Simulation summary

## tetragonal CaRhSiN [P4/nmm]
r2SCAN+D3(BJ) results
density of states within about 0.2 eV of the Fermi level: 0.168 states/eV per atom